crystal	symmetry	system	theory	remark	result
Sn2GeSi	P3m1	-	rSCAN	doubtful: it includes the strain energy of another functional's geometry	formation energy 0.14 eV/atom
PdTeSe(001) surface	C2/m	17.3 Å thick film	DFT (PBE)	-	surface energy 0.35 J/m2